Relaxed structures from a DFT study of the solute W on the (111) surface of Rh (Fm-3m); unreconstructed, with the B step (close-packed, with a triangular microfacet), on the vicinal (332) surface with terraces 12.3 Å wide, one W per 8.0 Å of step

They can include metastable forms, forms that only their symmetry keeps from distorting, and reference structures, such as a clean host or a free molecule. Many lattices were held, and may come from another functional.

A slab (80 Rh and 1 W atoms), relaxed in PBEsol with the first 39 atoms held:
81
Lattice="8.0059 0 0 0 12.5169 0 0 0 24.5" pbc="T T F"
Rh 1.334 7.965 5.52
Rh 4.003 7.965 5.52
Rh 6.672 7.965 5.52
Rh 0 10.241 5.922
Rh 2.669 10.241 5.922
Rh 5.337 10.241 5.922
Rh 1.334 0 6.325
Rh 4.003 0 6.325
Rh 6.672 0 6.325
Rh 0 2.276 6.727
Rh 2.669 2.276 6.727
Rh 5.337 2.276 6.727
Rh 1.334 4.552 7.129
Rh 4.003 4.552 7.129
Rh 6.672 4.552 7.129
Rh 0 6.827 7.532
Rh 2.669 6.827 7.532
Rh 5.337 6.827 7.532
Rh 1.334 9.103 7.934
Rh 4.003 9.103 7.934
Rh 6.672 9.103 7.934
Rh 0 11.379 8.336
Rh 2.669 11.379 8.336
Rh 5.337 11.379 8.336
Rh 1.334 1.138 8.738
Rh 4.003 1.138 8.738
Rh 6.672 1.138 8.738
Rh 0 3.414 9.141
Rh 2.669 3.414 9.141
Rh 5.337 3.414 9.141
Rh 1.334 5.69 9.543
Rh 4.003 5.69 9.543
Rh 6.672 5.69 9.543
Rh 0 7.965 9.945
Rh 2.669 7.965 9.945
Rh 5.337 7.965 9.945
Rh 1.334 10.241 10.348
Rh 4.003 10.241 10.348
Rh 6.672 10.241 10.348
Rh 2.681 0.005 10.716
Rh 5.325 0.005 10.716
Rh 0 12.511 10.737
Rh 1.333 2.266 11.147
Rh 4.003 2.274 11.143
Rh 6.673 2.266 11.147
Rh 0 4.531 11.557
Rh 2.667 4.531 11.551
Rh 5.339 4.531 11.551
Rh 1.335 6.792 11.955
Rh 4.003 6.791 11.964
Rh 6.671 6.792 11.955
Rh 0 9.089 12.376
Rh 2.675 9.083 12.362
Rh 5.331 9.083 12.362
Rh 4.003 11.371 12.742
Rh 1.327 11.354 12.781
Rh 6.679 11.354 12.781
Rh 0 1.115 13.135
Rh 2.676 1.11 13.127
Rh 5.33 1.11 13.127
Rh 1.334 3.397 13.538
Rh 4.003 3.403 13.535
Rh 6.672 3.397 13.538
Rh 0 5.725 14.009
Rh 2.677 5.697 14.005
Rh 5.329 5.697 14.005
Rh 4.003 7.972 14.34
Rh 1.328 7.977 14.355
Rh 6.678 7.977 14.355
W 0 10.243 14.667
Rh 2.634 10.221 14.747
Rh 5.372 10.221 14.747
Rh 1.32 12.514 15.132
Rh 4.003 12.508 15.109
Rh 6.686 12.514 15.132
Rh 0 2.242 15.51
Rh 2.673 2.259 15.512
Rh 5.333 2.259 15.512
Rh 4.003 4.449 15.87
Rh 1.332 4.465 15.857
Rh 6.674 4.465 15.857

A slab (80 Rh and 1 W atoms), relaxed in PBEsol with the first 39 atoms held:
81
Lattice="8.0059 0 0 0 12.5169 0 0 0 24.5" pbc="T T F"
Rh 1.334 7.965 5.52
Rh 4.003 7.965 5.52
Rh 6.672 7.965 5.52
Rh 0 10.241 5.922
Rh 2.669 10.241 5.922
Rh 5.337 10.241 5.922
Rh 1.334 0 6.325
Rh 4.003 0 6.325
Rh 6.672 0 6.325
Rh 0 2.276 6.727
Rh 2.669 2.276 6.727
Rh 5.337 2.276 6.727
Rh 1.334 4.552 7.129
Rh 4.003 4.552 7.129
Rh 6.672 4.552 7.129
Rh 0 6.827 7.532
Rh 2.669 6.827 7.532
Rh 5.337 6.827 7.532
Rh 1.334 9.103 7.934
Rh 4.003 9.103 7.934
Rh 6.672 9.103 7.934
Rh 0 11.379 8.336
Rh 2.669 11.379 8.336
Rh 5.337 11.379 8.336
Rh 1.334 1.138 8.738
Rh 4.003 1.138 8.738
Rh 6.672 1.138 8.738
Rh 0 3.414 9.141
Rh 2.669 3.414 9.141
Rh 5.337 3.414 9.141
Rh 1.334 5.69 9.543
Rh 4.003 5.69 9.543
Rh 6.672 5.69 9.543
Rh 0 7.965 9.945
Rh 2.669 7.965 9.945
Rh 5.337 7.965 9.945
Rh 1.334 10.241 10.348
Rh 4.003 10.241 10.348
Rh 6.672 10.241 10.348
Rh 0 0.001 10.736
Rh 2.668 12.512 10.733
Rh 5.337 12.512 10.733
Rh 1.335 2.275 11.152
Rh 4.003 2.271 11.15
Rh 6.671 2.275 11.152
Rh 0 4.546 11.585
Rh 2.673 4.533 11.558
Rh 5.333 4.533 11.558
Rh 1.327 6.792 11.972
Rh 4.003 6.795 11.966
Rh 6.679 6.792 11.972
Rh 0 9.084 12.351
Rh 2.674 9.083 12.351
Rh 5.331 9.083 12.351
Rh 1.334 11.36 12.749
Rh 4.003 11.357 12.741
Rh 6.672 11.36 12.749
Rh 0 1.115 13.131
Rh 2.676 1.096 13.124
Rh 5.33 1.096 13.124
Rh 4.003 3.399 13.541
Rh 1.328 3.414 13.556
Rh 6.678 3.414 13.556
W 0 5.698 14.049
Rh 2.65 5.716 14.007
Rh 5.356 5.716 14.007
Rh 1.311 7.964 14.344
Rh 4.003 7.975 14.331
Rh 6.695 7.964 14.344
Rh 0 10.231 14.713
Rh 2.677 10.255 14.726
Rh 5.329 10.255 14.726
Rh 1.332 0.01 15.113
Rh 6.674 0.01 15.113
Rh 4.003 12.501 15.111
Rh 0 2.249 15.52
Rh 2.683 2.236 15.496
Rh 5.323 2.236 15.496
Rh 1.31 4.484 15.892
Rh 4.003 4.46 15.852
Rh 6.696 4.484 15.892

A slab (80 Rh and 1 W atoms), relaxed in PBEsol with the first 39 atoms held:
81
Lattice="8.0059 0 0 0 12.5169 0 0 0 24.5" pbc="T T F"
Rh 1.334 7.965 5.52
Rh 4.003 7.965 5.52
Rh 6.672 7.965 5.52
Rh 0 10.241 5.922
Rh 2.669 10.241 5.922
Rh 5.337 10.241 5.922
Rh 1.334 0 6.325
Rh 4.003 0 6.325
Rh 6.672 0 6.325
Rh 0 2.276 6.727
Rh 2.669 2.276 6.727
Rh 5.337 2.276 6.727
Rh 1.334 4.552 7.129
Rh 4.003 4.552 7.129
Rh 6.672 4.552 7.129
Rh 0 6.827 7.532
Rh 2.669 6.827 7.532
Rh 5.337 6.827 7.532
Rh 1.334 9.103 7.934
Rh 4.003 9.103 7.934
Rh 6.672 9.103 7.934
Rh 0 11.379 8.336
Rh 2.669 11.379 8.336
Rh 5.337 11.379 8.336
Rh 1.334 1.138 8.738
Rh 4.003 1.138 8.738
Rh 6.672 1.138 8.738
Rh 0 3.414 9.141
Rh 2.669 3.414 9.141
Rh 5.337 3.414 9.141
Rh 1.334 5.69 9.543
Rh 4.003 5.69 9.543
Rh 6.672 5.69 9.543
Rh 0 7.965 9.945
Rh 2.669 7.965 9.945
Rh 5.337 7.965 9.945
Rh 1.334 10.241 10.348
Rh 4.003 10.241 10.348
Rh 6.672 10.241 10.348
Rh 2.671 12.507 10.732
Rh 5.337 12.513 10.735
Rh 8.004 12.507 10.732
Rh 1.334 2.251 11.115
Rh 4.001 2.273 11.158
Rh 6.674 2.273 11.158
Rh 2.67 4.529 11.551
Rh 5.337 4.535 11.567
Rh 8.004 4.529 11.551
Rh 4.01 6.801 11.942
Rh 6.665 6.801 11.942
Rh 1.334 6.793 11.967
Rh 2.669 9.084 12.345
Rh 5.337 9.083 12.346
Rh 8.005 9.084 12.345
Rh 4.002 11.364 12.74
Rh 6.673 11.364 12.74
Rh 1.334 11.37 12.753
Rh 0.001 1.113 13.126
Rh 2.668 1.113 13.126
Rh 5.337 1.116 13.14
Rh 1.334 3.406 13.552
Rh 4.009 3.41 13.568
Rh 6.665 3.41 13.568
Rh 0.014 5.724 14.047
Rh 2.655 5.724 14.047
Rh 5.337 5.729 14.017
Rh 1.334 7.996 14.337
Rh 4.007 7.975 14.33
Rh 6.668 7.975 14.33
Rh 0.001 10.24 14.713
Rh 2.668 10.24 14.713
Rh 5.337 10.243 14.715
Rh 1.334 0.014 15.116
Rh 4.021 12.488 15.112
Rh 6.654 12.488 15.112
Rh 5.337 2.248 15.528
Rh 0.005 2.257 15.531
Rh 2.663 2.257 15.531
W 1.334 4.42 15.782
Rh 3.949 4.476 15.911
Rh 6.725 4.476 15.911

A slab (81 Rh and 1 W atoms), relaxed in PBEsol with the first 39 atoms held:
82
Lattice="8.0059 0 0 0 12.5169 0 0 0 24.5" pbc="T T F"
Rh 1.334 7.965 5.52
Rh 4.003 7.965 5.52
Rh 6.672 7.965 5.52
Rh 0 10.241 5.922
Rh 2.669 10.241 5.922
Rh 5.337 10.241 5.922
Rh 1.334 0 6.325
Rh 4.003 0 6.325
Rh 6.672 0 6.325
Rh 0 2.276 6.727
Rh 2.669 2.276 6.727
Rh 5.337 2.276 6.727
Rh 1.334 4.552 7.129
Rh 4.003 4.552 7.129
Rh 6.672 4.552 7.129
Rh 0 6.827 7.532
Rh 2.669 6.827 7.532
Rh 5.337 6.827 7.532
Rh 1.334 9.103 7.934
Rh 4.003 9.103 7.934
Rh 6.672 9.103 7.934
Rh 0 11.379 8.336
Rh 2.669 11.379 8.336
Rh 5.337 11.379 8.336
Rh 1.334 1.138 8.738
Rh 4.003 1.138 8.738
Rh 6.672 1.138 8.738
Rh 0 3.414 9.141
Rh 2.669 3.414 9.141
Rh 5.337 3.414 9.141
Rh 1.334 5.69 9.543
Rh 4.003 5.69 9.543
Rh 6.672 5.69 9.543
Rh 0 7.965 9.945
Rh 2.669 7.965 9.945
Rh 5.337 7.965 9.945
Rh 1.334 10.241 10.348
Rh 4.003 10.241 10.348
Rh 6.672 10.241 10.348
Rh 2.669 12.502 10.739
Rh 5.34 12.504 10.739
Rh 8.003 12.504 10.739
Rh 1.333 2.258 11.136
Rh 4.004 2.258 11.136
Rh 6.672 2.264 11.144
Rh 2.669 4.51 11.524
Rh 5.338 4.53 11.559
Rh 8.005 4.53 11.559
Rh 1.331 6.8 11.94
Rh 4.006 6.8 11.94
Rh 6.672 6.801 11.95
Rh 0.006 9.077 12.352
Rh 2.669 9.07 12.367
Rh 5.331 9.077 12.352
Rh 6.672 11.348 12.757
Rh 1.337 11.355 12.76
Rh 4.001 11.355 12.76
Rh 0.001 1.11 13.134
Rh 2.669 1.117 13.136
Rh 5.337 1.11 13.134
Rh 1.332 3.387 13.522
Rh 4.006 3.387 13.522
Rh 6.672 3.388 13.543
Rh 2.669 5.672 13.912
Rh 5.357 5.715 13.988
Rh 7.986 5.715 13.988
Rh 6.672 7.98 14.331
Rh 1.311 7.945 14.513
Rh 4.026 7.945 14.513
Rh 0.004 10.241 14.726
Rh 5.333 10.241 14.726
Rh 2.669 10.251 14.746
Rh 1.339 0.025 15.122
Rh 3.998 0.025 15.122
Rh 6.672 12.504 15.123
Rh 2.669 2.302 15.51
Rh 5.349 2.252 15.506
Rh 7.994 2.252 15.506
Rh 6.672 4.476 15.861
Rh 1.317 4.607 15.916
Rh 4.02 4.607 15.916
W 2.669 6.686 16.116

A slab (81 Rh and 1 W atoms), relaxed in PBEsol with the first 39 atoms held:
82
Lattice="8.0059 0 0 0 12.5169 0 0 0 24.5" pbc="T T F"
Rh 1.334 7.965 5.52
Rh 4.003 7.965 5.52
Rh 6.672 7.965 5.52
Rh 0 10.241 5.922
Rh 2.669 10.241 5.922
Rh 5.337 10.241 5.922
Rh 1.334 0 6.325
Rh 4.003 0 6.325
Rh 6.672 0 6.325
Rh 0 2.276 6.727
Rh 2.669 2.276 6.727
Rh 5.337 2.276 6.727
Rh 1.334 4.552 7.129
Rh 4.003 4.552 7.129
Rh 6.672 4.552 7.129
Rh 0 6.827 7.532
Rh 2.669 6.827 7.532
Rh 5.337 6.827 7.532
Rh 1.334 9.103 7.934
Rh 4.003 9.103 7.934
Rh 6.672 9.103 7.934
Rh 0 11.379 8.336
Rh 2.669 11.379 8.336
Rh 5.337 11.379 8.336
Rh 1.334 1.138 8.738
Rh 4.003 1.138 8.738
Rh 6.672 1.138 8.738
Rh 0 3.414 9.141
Rh 2.669 3.414 9.141
Rh 5.337 3.414 9.141
Rh 1.334 5.69 9.543
Rh 4.003 5.69 9.543
Rh 6.672 5.69 9.543
Rh 0 7.965 9.945
Rh 2.669 7.965 9.945
Rh 5.337 7.965 9.945
Rh 1.334 10.241 10.348
Rh 4.003 10.241 10.348
Rh 6.672 10.241 10.348
Rh 5.337 0.007 10.717
Rh 2.672 12.512 10.741
Rh 8.002 12.512 10.741
Rh 1.334 2.269 11.148
Rh 4.01 2.279 11.139
Rh 6.664 2.279 11.139
Rh 5.337 4.527 11.548
Rh 0.001 4.525 11.55
Rh 2.667 4.525 11.55
Rh 1.334 6.796 11.964
Rh 4.004 6.787 11.954
Rh 6.671 6.787 11.954
Rh 0.007 9.083 12.342
Rh 2.661 9.083 12.342
Rh 5.337 9.087 12.347
Rh 4.002 11.366 12.746
Rh 6.672 11.366 12.746
Rh 1.334 11.362 12.753
Rh 2.672 1.107 13.124
Rh 5.337 1.099 13.142
Rh 8.003 1.107 13.124
Rh 1.334 3.39 13.536
Rh 4.003 3.398 13.537
Rh 6.672 3.398 13.537
Rh 2.672 5.706 14.001
Rh 5.337 5.703 13.991
Rh 8.003 5.706 14.001
Rh 1.334 7.937 14.337
Rh 4.009 7.938 14.327
Rh 6.665 7.938 14.327
Rh 5.337 10.227 14.73
Rh 2.766 10.161 14.796
Rh 7.909 10.161 14.796
Rh 4.021 0.017 15.136
Rh 6.653 0.017 15.136
Rh 1.334 0.109 15.221
Rh 2.684 2.279 15.519
Rh 5.337 2.263 15.509
Rh 7.99 2.279 15.519
Rh 1.334 4.479 15.853
Rh 4.007 4.483 15.861
Rh 6.668 4.483 15.861
W 1.334 10.717 16.502

A slab (81 Rh and 1 W atoms), relaxed in PBEsol with the first 39 atoms held:
82
Lattice="8.0059 0 0 0 12.5169 0 0 0 24.5" pbc="T T F"
Rh 1.334 7.965 5.52
Rh 4.003 7.965 5.52
Rh 6.672 7.965 5.52
Rh 0 10.241 5.922
Rh 2.669 10.241 5.922
Rh 5.337 10.241 5.922
Rh 1.334 0 6.325
Rh 4.003 0 6.325
Rh 6.672 0 6.325
Rh 0 2.276 6.727
Rh 2.669 2.276 6.727
Rh 5.337 2.276 6.727
Rh 1.334 4.552 7.129
Rh 4.003 4.552 7.129
Rh 6.672 4.552 7.129
Rh 0 6.827 7.532
Rh 2.669 6.827 7.532
Rh 5.337 6.827 7.532
Rh 1.334 9.103 7.934
Rh 4.003 9.103 7.934
Rh 6.672 9.103 7.934
Rh 0 11.379 8.336
Rh 2.669 11.379 8.336
Rh 5.337 11.379 8.336
Rh 1.334 1.138 8.738
Rh 4.003 1.138 8.738
Rh 6.672 1.138 8.738
Rh 0 3.414 9.141
Rh 2.669 3.414 9.141
Rh 5.337 3.414 9.141
Rh 1.334 5.69 9.543
Rh 4.003 5.69 9.543
Rh 6.672 5.69 9.543
Rh 0 7.965 9.945
Rh 2.669 7.965 9.945
Rh 5.337 7.965 9.945
Rh 1.334 10.241 10.348
Rh 4.003 10.241 10.348
Rh 6.672 10.241 10.348
Rh 2.672 -0.001 10.742
Rh 5.334 -0.001 10.742
Rh 0 12.509 10.745
Rh 1.338 2.271 11.145
Rh 4.003 2.297 11.11
Rh 6.668 2.271 11.145
Rh 0 4.528 11.553
Rh 2.664 4.528 11.551
Rh 5.342 4.528 11.551
Rh 1.337 6.791 11.954
Rh 4.003 6.783 11.953
Rh 6.669 6.791 11.954
Rh 0 9.079 12.343
Rh 2.662 9.089 12.351
Rh 5.343 9.089 12.351
Rh 1.321 11.369 12.764
Rh 4.003 11.365 12.764
Rh 6.684 11.369 12.764
Rh 0 1.097 13.133
Rh 2.675 1.117 13.121
Rh 5.331 1.117 13.121
Rh 1.332 3.386 13.54
Rh 4.003 3.4 13.53
Rh 6.673 3.386 13.54
Rh 0 5.707 13.993
Rh 2.673 5.707 13.997
Rh 5.333 5.707 13.997
Rh 1.341 7.945 14.324
Rh 6.665 7.945 14.324
Rh 4.003 7.951 14.324
Rh 2.696 10.206 14.731
Rh 5.31 10.206 14.731
Rh 0 10.077 14.848
Rh 4.003 0.015 15.117
Rh 1.437 0.042 15.255
Rh 6.569 0.042 15.255
Rh 0 2.288 15.529
Rh 2.68 2.275 15.509
Rh 5.325 2.275 15.509
Rh 1.339 4.482 15.857
Rh 4.003 4.491 15.862
Rh 6.667 4.482 15.857
W 0 11.467 16.664
